Computed values

[r2SCAN meta-GGA] ordered In1.5Al0.5O3 (R-3), Zn_{Al} center (site 1 of 2), 1-in-4 replacement: total magnetic moment per cell = 1 μ_B, largest atomic spin magnetic moment = 0.128 μ_B
[HSE06 hybrid DFT] BiFe2O6Sc (R3), Co_{Fe} center (site 2 of 2), x_Co = 12.5%: total magnetic moment per cell = 35 μ_B, largest atomic spin magnetic moment = 4.007 μ_B